Calculated properties

ordered W0.75Mo0.25 [No. 225]
functional: r2SCAN
modulus of rigidity: 149 GPa
Young's modulus: 386 GPa

TiGeSb [P4/nmm]
functional: r2SCAN
modulus of rigidity: 86 GPa
Young's modulus: 203 GPa

Gd(C6H4O3N)(SO4)·2H2O [No. 2]
functional: r2SCAN+rVV10
modulus of rigidity: 11 GPa
Young's modulus: 29 GPa

aluminate sodalite Ca4Al6O12Te
functional: r2SCAN
modulus of rigidity: 31 GPa
Young's modulus: 83 GPa